Crystal  System  Functional  Remark  Result
[MoO3F2(H2O)]²⁻ + HF ⇌ [MoO2F3(OH)]²⁻ + H2O in water  -  LC-ωPBE-D3(BJ)/SMD//B3LYP-D4 with no outer waters  not checked against measurements, and ωB97M-V/SMD's mean absolute error on binding constants is 8.1 log units  log10 of the equilibrium constant at 25 °C 8.3
formation of [Zr(H2PO2)(OH)3(H2O)2] from [Zr(OH)4(H2O)2], H2PO2⁻ and H⁺ in aqueous solution with release of H2O  ligand, in any protonation state: hypophosphite  ωB97M-V/SMD//B3LYP-D4 with 12 explicit outer waters  not checked against measurements, and ωB97M-V/SMD's mean absolute error on binding constants is 1.8 log units  log10 of the equilibrium constant at 25 °C 10.8; standard Gibbs energy of reaction at 25 °C -61.8 kJ/mol
ligand exchange between [NbOF3(OH)(H2O)]⁻ and HF yielding [NbOF4(H2O)]⁻ and H2O in aqueous solution  -  ωB97M-V/C-PCM//B3LYP-D4 with no outer waters  not checked against measurements, and ωB97M-V/SMD's mean absolute error on binding constants is 8.1 log units  log10 of the equilibrium constant at 25 °C 8.6
ligand exchange between [Ge(OH)5]⁻ and C3H4O4 yielding [Ge(C3H2O4)(OH)3(H2O)]⁻ and H2O in aqueous solution  ligand, in any protonation state: malonate  PBE0-D3(BJ)/SMD//B3LYP-D4 with no outer waters  not checked against measurements, and ωB97M-V/SMD's mean absolute error on binding constants is 8.1 log units  log10 of the equilibrium constant at 25 °C 5.5